{"compound": "Mg(pyrazine)(triazine)SiF6 at +1.5% strain", "method": "The DFT code (rVV10)", "pore-limiting diameter [Å]": 3.58, "BE of CO2 [kJ/mol]": 51.6, "BE of C2H2 [kJ/mol]": 59.0}